Calculated properties

We ran harmonic transition-state theory on rev-vdW-DF2 on the reaction Al(C2H5)(Cp)* → Al(Cp)* + C2H5* on Al/Rh-terminated RhAl(110) (remark: this method missed its lab check on barriers; an adsorbate's ring lies on the surface, and has nearly left its metal) and found that its log10 of the forward rate constant in s⁻¹ (200 °C) is 1.9, its log10 of the forward rate constant in s⁻¹ (300 °C) is 4.0 and its log10 of the forward rate constant in s⁻¹ (400 °C) is 5.5.
We ran RPBE//r²SCAN+rVV10 on the ligand transfer F* + Al(CH3)3 → CH3* + AlF(CH3)2, which hands CH3 to a top La atom (originally bonded to 9 F; already with 1 CH3 in place of as many F) on (0001) LaF3 surface (lateral cell area of 1.33 nm²) (remark: not checked against measurements) and found that its adsorption energy before reaction (negative if bound) is -0.11 eV and its reaction energy (from the separated reactants to the adsorbed products, before desorption) is 1.03 eV.
We ran HSE06 on r²SCAN geometries on MgZnO2 (Pmc21) with 6.25% of the Mg sites occupied by W (1.3×10²¹ cm⁻³) (ordered alloy host, neutral periodic dopants, undoped r2SCAN lattice kept, Wyckoff site symmetry m, no SOC) (remark: not checked against measurements; another form is close in energy, and other methods may prefer it) and found that its calculated mean energy of the minority-spin W d level in the gap (above the valence band edge) is 3.36 eV, its calculated bottom of the minority-spin W d level in the gap (above the valence band edge) is 3.27 eV, its calculated top of the minority-spin W d level in the gap (above the valence band edge) is 3.44 eV, its filling of the minority-spin W d level in the gap is 100 % and its share on W of the minority-spin W d level in the gap is 27 %.
We ran PBE0-D3(BJ)//ωB97X-D3(BJ) on the gas-phase ion-pair formation e⁻ + PMe2(NiPr2) → PMe(NiPr2)⁺ + CH3⁻ + e⁻ (remark: not checked against measurements) and found that its thermochemical threshold energy at 0 K is 8.96 eV.
We ran RPBE on rescaled r²SCAN geometries on one I atom captured by the Si monovacancy in orthorhombic IrSi (No. 62) (remark: not checked against measurements; the lowest interstitial has a host atom off its site, which may take a high barrier to reach; the small cell strains the interstitial, raising its energy) and found that its log10 of the vacancies per host atom needed to trap half of the I (100 °C) is -65.6, its log10 of the vacancies per host atom needed to trap half of the I (400 °C) is -36.2 and its log10 of the vacancies per host atom needed to trap half of the I (800 °C) is -22.5.
We ran HSE06 hybrid DFT on a Ge atom (bonded to 1 O at 1.76 Å and 3 Ge at 2.52 to 2.67 Å; 1.4 Å from the defect's centre; 1.4 Å into the Ge from the interface) at an O vacancy (charge 0; 0.9 Å into the Ge from the interface) in a stack of GeO2/Ge(001) interface (remark: one small model of the interface) and found that its intrinsic-atomic-orbital (IAO) charge of Ge (ground state) is 0.50 e.
When the reaction HCl(g) → Cl(surface) + 1/2 H2(g) on initially bare ZrN(100), after adsorbing 7.2 Cl per nm² (0.84 nm² cell) is calculated with rev-vdW-DF2//r²SCAN+rVV10 (remark: not checked against measurements), the mean reaction energy (from zero up to this coverage) is -1.88 eV.
We ran r²SCAN on r²SCAN+rVV10 geometries on a freestanding (001)-oriented Hf0.5Zr0.5O2 thin film 6 cation layers thick, cut from the ferroelectric orthorhombic Pca2_1 phase (polar c axis, alternate Hf and Zr layers, 1 × 2 in-plane cell, OH⁻/H⁺ passivation (2 of each, OH⁻ on the positive face, H⁺ on the negative face), 2 Lu-for-Hf substitution and 1 O vacancy per 53 Å² cell, dopants in the outermost cation plane at the positive face) (remark: not checked against measurements; includes a lasting rearrangement of the host; sensitive to the arrangement of H) and found that its change on doping in the vacuum-level step (polarization's positive face minus polarization's negative face) is 0.50 eV.
When polar orthorhombic (Pca21) HfO2 with Tm on 6.25% of the cation sites and compensating vacancies on 1.56% of the O sites (stress-free, one quasi-random Hf30Tm2O63 cell, single domain, axis 1 the long one and 3 along the polarization as counted from fluorite) is calculated with HSE06 hybrid DFT (remark: not checked against measurements), the elastic constant C44 is 92 GPa, the elastic constant C55 is 80 GPa and the elastic constant C66 is 121 GPa.
When an O atom (bonded to 3 Ga at 1.81 to 2.15 Å) in Ga2O3 with an amorphous structure (quenched structure 6, no defects) is calculated with LAK on r²SCAN geometries (remark: such values missed their lab check; a learned potential made the glass), the quadrupole coupling C_Q of ¹⁷O is 3.38 MHz.
When interstitial hydrogen paired with a titanium dopant on a magnesium site in periclase (MgO) (charge -1, C3v symmetry, local vibrational mode: the highest of 2) is calculated with PBEsol at r²SCAN's lattice, the harmonic wavenumber is 1958 cm-1.
When a 3-atom Nb cluster on bare β-Si3N4(0001) (lowest form found, unreacted with the surface) is calculated with r²SCAN+rVV10 (remark: this method missed its lab check; a much lower form may have been missed; rests on an intact structure that is metastable against reacting with the surface; the surface is metastable, as it has a lower form), the binding energy per atom against isolated adatoms (positive if bound) is -0.45 eV.
We ran ωB97M-V/SMD//B3LYP-D4 on the first transition state in the aqueous cleavage of the Si-O bond of Si(OH)3-OGa(OH)2(H2O) (a cluster model of a silicate of Ga) by water (helped by H3PO4) (3 further explicit waters, etchant at 1 mol/L, associative path; at this point: Si-O forms and 2 H transfers) and found that its Si-O Wiberg bond order (bond to the leaving group) is 0.59, its intrinsic atomic orbital charge on the central Si is 1.89 e, its intrinsic atomic orbital charge on the leaving O is -0.84 e and its Si-O Wiberg bond order (forming bond) is 0.45.
When the first transition state in the aqueous cleavage of the Ge-Si bond of Ge(OH)3-SiH3 (a cluster model of SiGe) by water (helped by NH3) (3 further explicit waters, etchant at 1 mol/L, associative path; at this point: Ge-O forms and H transfer) is calculated with B3LYP-D4/C-PCM, the Ge-Si distance (bond to the leaving group) is 2.395 Å, the magnitude of the imaginary frequency is 759 cm-1, the Ge-O distance (forming bond) is 2.167 Å and the angle between the forming bond and the bond to the leaving group is 88 degrees.
We ran rev-vdW-DF2 on Al(C2H5)3 on Al-terminated RuAl(100) pre-covered with 2.5 EtCp nm⁻² (simulation cell of 1.61 nm² in the surface plane) and found that its net Bader charge on the adsorbate is -0.01 e, its work function change on adsorption is 0.51 eV and its highest harmonic wavenumber of the adsorbate is 2981 cm-1.
When the ligand transfer F* + SiCl4 → Cl* + SiFCl3, which hands Cl to a top Al atom (originally bonded to 5 F; already with 1 Cl in place of as many F) on α-AlF3(01-12), 5c site (lateral cell area of 1.92 nm²) is calculated with RPBE//r²SCAN+rVV10 (remark: not checked against measurements; other bonds change too; the ligand ends on another atom), the reaction energy (from the most strongly bound state found to the separated products) is -0.03 eV.
When a gallium vacancy paired with an oxygen dopant on a phosphorus site in zinc-blende GaP (No. 216) (charge -1, spin 1/2, about C1 symmetry, nucleus: O with 3 Ga at 1.99 Å, part of the defect, 4.23 Å from the atom with the most spin) is calculated with r²SCAN on HSE06 geometries (remark: in a test radical the isotropic part was over 25% off the all-electron value), the isotropic ¹⁷O hyperfine coupling a is 0.06 MHz and the axial ¹⁷O hyperfine coupling b (A∥ = a + 2b) is -0.26 MHz.
When a carbon vacancy paired with a scandium dopant on a silicon site in 4H-SiC (No. 186) (4H polytype, charge 0, spin 1/2, on the hexagonal site of C and the quasi-cubic site of Si, about Cs symmetry, nucleus: Si with 4 C at 1.88 to 1.91 Å, 3.0 Å from the atom with the most spin) is calculated with PBEsol on HSE06 geometries, the net spin on the atom (in its Voronoi cell) is 0.022 electrons.
We ran RPBE//rev-vdW-DF2 on the surface reaction TiF(ads) + H(ads) → Ti(ads) + HF(ads) on Ti5Si3(0001), Si/Ti-terminated (remark: the program warned about an electronic state) and found that its activation barrier from the separately adsorbed reactants is 2.97 eV.
When Al on Hf's site next to W on Hf's site in monoclinic HfO2 (P21/c) (charge -1, spin 1, about C1 symmetry, nucleus: Al with 6 O at 1.85 to 2.12 Å, part of the defect, 3.35 Å from the atom with the most spin) is calculated with DD-PBE0 on HSE06 geometries (remark: the isotropic part lacks core polarization), the isotropic ²⁷Al hyperfine coupling a is 19.3 MHz and the axial ²⁷Al hyperfine coupling b (A∥ = a + 2b) is 0.93 MHz.
We ran TASK on an O vacancy next to 2 substitutional La on 2 Hf sites near the amorphous SiO2/monoclinic HfO2(001) interface (d = 0.2 Å from interface 1 into m-HfO2) (remark: one site in one model; a metastable level in HSE06; the same calculation in HSE06 missed its lab check) and found that its transition level above valence band of monoclinic HfO2 (-1/-2) is 3.22 eV.
When HNMe2 adsorbed on α-quartz SiO2(10-10) with 7.6 vicinal silanols per nm² (coverage 0.76 per nm², reacted: C2H8N (with H from the surface, unbound)) is calculated with ωB97M-V//r²SCAN+rVV10 (remark: the same calculation in r2SCAN+rVV10 missed its lab check; other products may be lower), the reactive adsorption energy from the gas (negative if exothermic) is -0.89 eV.
When wurtzite AlN co-doped with Li (12.5% of cation sites) and P (12.5% of cation sites) (σ = 0, Al36Li6P6N48 SQS (one configuration), lowest path found for P reversal of 48 f.u., no constraint on the path) is calculated with r2SCAN meta-GGA (remark: not checked against measurements), the switching barrier is 42.7 meV per formula unit.
We ran optB88-vdW//rev-vdW-DF2 on H2O2(ad) → OOH(ad) + H(ad) on Mo(110) with toluene precoverage 1.1 nm⁻² (simulation cell of 1.75 nm² in the surface plane) (remark: the same calculation in rev-vdW-DF2 missed its lab check on clean surfaces' barriers; only an estimate, as no saddle converged; a reactant or product has no intact minimum) and found that its energy of the transition state relative to the gas-phase reactant is -0.83 eV.